We ran HSE06 on silver replacing silicon in 3C-silicon carbide (3C polytype, charge 0, spin 3/2, about Td symmetry, nucleus: Si with 4 C at 1.89 Å, 5.34 Å from the atom with the most spin, mean of 12 alike) (remark: the isotropic part lacks core polarization) and found that its principal ²⁹Si hyperfine value (smallest in size) is 0.41 MHz, its principal ²⁹Si hyperfine value (middle in size) is 0.52 MHz and its principal ²⁹Si hyperfine value (largest in size) is 0.57 MHz. When silicon at an interstitial site in cubic boron nitride is calculated with r²SCAN with HSE06 band edges (remark: a lower state may be missing; the guest may have taken a host atom's site; an unsure finite-size correction), the zero phonon line (electron capture at charge +2) is 3.19 eV, the relaxation energy (electron capture at charge +2) is 1.26 eV, the mean phonon energy (electron capture at charge +2) is 81 meV, the lower bound on the Huang Rhys factor (electron capture at charge +2) is 15.6, the classical barrier to nonradiative capture (electron capture at charge +2) is 0.73 eV and the emission width at 300 K (electron capture at charge +2) is 0.79 eV. We ran r²SCAN+rVV10 on single Ta atom on suspended 1H-MoS₂ monolayer with a nearest opposite-face pair of S vacancies at 2% biaxial tension (at its final position after adsorption) (remark: this method missed its lab check) and found that its distance from the sheet's mid-plane is 1.63 Å. We ran r²SCAN+rVV10 on the reaction O-BMe2* + NH3 → O-BMe(NH2)* + CH4 (co-reactant's ligand exchange; following O-H* + BMe3 → O-BMe2* + CH4; the grafted B is bonded to one O of the surface) on α-cristobalite SiO2(101) with 4.9 single silanols per nm² (1.63 nm² cell) and found that its highest occupied level of the slab (after the step, with any gaseous product gone, relative to vacuum) is -7.15 eV, its lowest unoccupied level of the slab (after the step, with any gaseous product gone, relative to vacuum) is -1.21 eV and its change in the cell's outward dipole (after the step, with any gaseous product gone, from the surface before the step) is 0.33 e Å. We ran r²SCAN+rVV10 on rev-vdW-DF2 geometries on an ordered monolayer of the phosphonic acid C18H39O3P (R-PO(OH)2 → RPO3* + H2, R = octadecyl) on Pt(111) (clean surface) (Γ = 4.28 molecules nm⁻², 2/cell) (remark: this kind of calculation missed its lab check; such changes were mostly too negative) and found that its change in work function on coating is -1.44 eV. We ran HSE06 on r²SCAN geometries on a Ga atom (bonded to 5 O; 3.57 Å from the defect) at interstitial H (charge -1; as H on metal; nearest metals Ga at 1.5 Å, Zn at 2.1 Å, Ga at 2.5 Å, Ga at 2.8 Å and Ga at 2.9 Å) in a-Ga-Zn-O (cation ratio Ga:Zn = 5:1) (remark: such values missed their lab check; a learned potential made the glass; usually not the lowest form at this charge) and found that its quadrupole coupling C_Q of ⁷¹Ga is -18.1 MHz. When scandium replacing tungsten in ditungsten carbide (P-31m, trigonal) is calculated with r2SCAN, the Bader charge of Sc is 1.55 e, the magnetic moment of Sc is 0 μB, the relaxation volume is 3.0 Å³ and the shortest Sc-C distance is 2.16 Å. We ran HSE06 on P on Si's site near the interface of nitrided SiO2 on the polar faces of 4H-SiC (4H-SiC (0001) Si-face/SiO₂ after nitridation, interface 1, 3.3 Å into the 4H-SiC) (remark: one site in one model; shallow levels aren't counted) and found that its stable charge with the Fermi level at the VBM of 4H-SiC is 1 e and its stable charge with the Fermi level at the CBM of 4H-SiC is -1 e. We ran HSE06 on r²SCAN geometries on nitrogen-doped CdTe (F-43m) with a dopant concentration of 9.0×10²⁰ atoms/cm³ (6.25% of the tellurium replaced) (periodically repeated neutral impurity, at the pure host's r2SCAN+rVV10 lattice constants, SOC not included) (remark: this method missed its lab check) and found that its calculated change in the band gap on doping (between the host-like band edges) is -0.355 eV. We ran PBEsol ΔSCF on r²SCAN+rVV10 geometries on a C atom (in C4H10AlO; bonded to 3 H and Al) of reacted AlMe2(OiPr) (split into C4H10AlO (on Ga and O) and CH3 (on Ga)) on β-Ga₂O₃ (010) surface without adsorbates (coverage 0.73 × 10¹⁴ cm⁻²) (remark: not checked against measurements; the surface is metastable, as it has a lower form; other products may be lower) and found that its core-level C 1s binding-energy shift (relative to C bonded to 3 H and Al in gaseous AlMe2(OiPr)) is -0.88 eV. When an F atom (bonded to Ta, and to 2 Mo of the surface) of intact adsorbed TaF5 on bare Mo(110) (coverage 0.89 per nm²) is calculated with RPBE ΔSCF on r²SCAN+rVV10 geometries (remark: its lab check passed, but had no case like this; partly dissociated, with a bond stretched by over 18%), the core-level F 1s binding energy (from the Fermi level, calibrated to one measured line) is 684.39 eV. When an N atom (bonded to 2 C and Zr, and to Ga of the surface) of intact adsorbed ZrCp(NMe2)3 on clean a-InGaZnO₄ slab (coverage 0.86 × 10¹⁴ cm⁻²) is calculated with r²SCAN ΔSCF on r²SCAN+rVV10 geometries (remark: not checked against measurements; one small patch, and a learned potential made the glass; at best metastable, as a reacted form is lower), the core-level N 1s binding-energy shift (relative to N bonded to 2 C and Zr in gaseous ZrCp(NMe2)3, a mean over 3 such atoms) is 1.25 eV, the initial-state part of the N 1s shift (relative to N bonded to 2 C and Zr in gaseous ZrCp(NMe2)3, a mean over 3 such atoms) is 2.29 eV and the final-state (screening) part of the N 1s shift (relative to N bonded to 2 C and Zr in gaseous ZrCp(NMe2)3, a mean over 3 such atoms) is -1.04 eV. When F-terminated bixbyite Y₂O₃(111) (fluorinated, 3.1 bridging F nm⁻²) with an additional 2.1 HF nm⁻² adsorbed (lateral cell area of 1.94 nm²) is calculated with r²SCAN+rVV10 (remark: from a provisional projection), the mean F-Y ICOHP (added F bonded to 4 Y, with at least one of those over 0.6 Å above it) is -2.29 eV and the mean F-Y bond order ICOBI (added F bonded to 4 Y, with at least one of those over 0.6 Å above it) is 0.22. We ran HSE06 ΔSCF on r²SCAN+rVV10 geometries on a Cl atom (bonded to Ga of the surface) of reacted SiHCl3 (split into Cl2HSi (on Ga and N) and Cl (on Ga)) on bare, unpassivated (10-10) GaN (coverage 1.01 × 10¹⁴ cm⁻²) (remark: its lab check passed, but had no case like this; other products may be lower) and found that its core-level Cl 2p3/2 binding energy (from the vacuum level of the adsorbate-free surface, calibrated to one measured line) is 203.45 eV. We ran PBEsol on HSE06 geometries on substitutional boron paired with substitutional tellurium in diamond cubic silicon (charge 0, spin 1/2, about Cs symmetry, nucleus: Si with 4 Si at 2.36 Å, 5.8 Å from the atom with the most spin, mean of 2 alike) (remark: the cell is far too small for this state; sensitive to the k-mesh) and found that its net spin on the atom (in its Voronoi cell) is 0.006 electrons. We ran HSE06 on an oxygen-site vacancy paired with hydrogen at an interstitial site in monoclinic hafnium oxide (3-fold Hf-coordinated O site, mean distance 2.08 Å, total magnetic moment 0 μB for q = +3 and 1 μB for q = +2) (remark: one charge is never the lowest (negative U); the pair isn't bound at some charges) and found that its mass-weighted displacement ΔQ between the charge states (+3/+2) is 3.69 amu^½ Å and its largest displacement of an atom between the charge states (+3/+2) is 0.23 Å. When a single cobalt atom on the (110) face of silver is calculated with transition-state theory on RPBE with r²SCAN+rVV10's prefactor (remark: the same calculation in r2SCAN+rVV10 missed its lab check on barriers; the adatom is metastable, as it's lower once it enters or rearranges the surface; the prefactor is assumed, and may be tenfold off), the rate per path of exchange with a surface atom (25 °C) is 3.8e+08 s⁻¹, the rate per path of exchange with a surface atom (100 °C) is 2.2e+09 s⁻¹, the rate per path of exchange with a surface atom (250 °C) is 1.7e+10 s⁻¹ and the rate per path of exchange with a surface atom (400 °C) is 5.1e+10 s⁻¹. When N on O's site near the interface of amorphous Al2O3 on amorphous InGa3Zn2O8 (1.2 Å into the amorphous Al2O3 from interface 1, at a site bonded to 2 Al + 1 Ga) is calculated with HSE06 (remark: one site in one model), the net spin moment (charge state 0) is 1 μB, the length of the N atom's shortest bond, to Al (charge state 0) is 1.891 Å, the intrinsic atomic orbital (IAO) charge of the N atom (charge state 0) is -0.70 e and the largest Hirshfeld spin of one atom, on N (charge state 0) is 0.78 μB. We ran HSE06 on hafnium at an interstitial site in anatase titanium dioxide (lowest-energy structure on the migration pathway) (remark: not checked against measurements) and found that its relaxation volume (charge +4, Fermi level at the valence band top) is 25.8 Å³ and its relaxation volume (charge +4, Fermi level at the conduction band bottom) is 25.0 Å³. When bromine replacing selenium in Ge₄Se₃S (P-1, triclinic) (alloy with ordered site occupancy, 2i crystallographic site with 3 adjacent germanium atoms, 2.56 Å away on average) is calculated with HSE06 (remark: a charge may not be stable; a further charge may be stable; this method missed its lab check), the highest stable charge is 1 e and the lowest stable charge is -1 e. We ran r²SCAN ΔSCF on r²SCAN+rVV10 geometries on a C atom (bonded to 2 H, C and Si) of intact adsorbed (3-aminopropyl)triethoxysilane on bare Ru(0001) (coverage 0.63 per nm²) (remark: not checked against measurements) and found that its core-level C 1s binding-energy shift (relative to C bonded to 2 H, C and Si in gaseous APTES, after adding the adsorbate-free surface's work function) is 0.11 eV, its initial-state part of the C 1s shift (relative to C bonded to 2 H, C and Si in gaseous APTES, after adding the adsorbate-free surface's work function) is 2.67 eV and its final-state (screening) part of the C 1s shift (relative to C bonded to 2 H, C and Si in gaseous APTES, after adding the adsorbate-free surface's work function) is -2.56 eV. When Y on Al's site next to interstitial H in alpha-Al2O3 (R-3c) (charge -1, atom: O with 3 Al at 1.82 to 1.93 Å and 1 Y at 2.10 Å, 2.1 Å from the defect) is calculated with PBEsol ΔSCF on r²SCAN geometries (remark: such values missed their lab check), the core-level O 1s binding-energy shift (relative to the perfect crystal) is -0.83 eV. We ran r2SCAN on a Ga atom (bonded to 5 O; 2.50 Å from the defect) at interstitial H (charge +1; as a hydroxyl; nearest metals Ga at 2.4 Å, Ga at 2.5 Å, Ga at 2.6 Å, In at 2.8 Å and Zn at 2.8 Å) in In-Ga-Zn oxide (amorphous, 2:3:1 metal atomic ratio) (remark: such values missed their lab check; a learned potential made the glass) and found that its quadrupole coupling C_Q of ⁷¹Ga is 21.1 MHz and its field-gradient asymmetry η is 0.81. We ran DD-PBE0 on O interstitial in an amorphous In-Zn mixed oxide (In:Zn = 5:1 by moles of metal) (site where the 0 charge state forms a peroxide anion, each O coordinated to two In, at 2.12 and 2.19 Å for one O and 2.18 and 2.42 Å for the other) (remark: a learned potential made the glass; not checked against measurements, and a related check on crystals missed; a single hole may be bound too weakly; one site in one model) and found that its transition level below conduction band (-1/-2) is 1.19 eV and its transition level above valence band (-1/-2) is 1.42 eV.